First-principles data

We ran optB88-vdW on MoNbTe₄ (#164) (+2% equibiaxial strain in (0001)) and found that its computed band gap is 0.0 eV.
When PbCo₂La₂Ge₃Si₂ (#8) is calculated with HSE, the computed band gap is 0.0 eV.
When Al₃InP₃Sb (#25) (under uniaxial strain of +2% in the [001] direction) is calculated with r²SCAN, the computed band gap is 1.1 eV.
We ran HSE on ScCsSe₂ (#15) and found that its computed band gap is 3.0 eV.
We ran HSE on TlIBr₆ (#166) and found that its computed band gap is 1.9 eV.
When C₁₀H₁₀CuN₂S₈ (#2) is calculated with HSE06+D3(BJ), the computed band gap is 0.0 eV.
We ran r²SCAN on InAu₄ (#74) (lattice fixed to that of Pt₄In) and found that its computed band gap is 0.0 eV.
We ran HSE on Ga₂Au₂S₃Te (#5) and found that its computed band gap is 1.6 eV.